optB88-vdW gives monoclinic Mo₃S₅Se in Cm, no. 8 (remark: doubtful: it includes the strain energy of another functional's geometry) an E_form of -0.8 eV atom⁻¹. r²SCAN gives SrCa2Ag2Zn in C2/m an E_form of -0.2 eV atom⁻¹.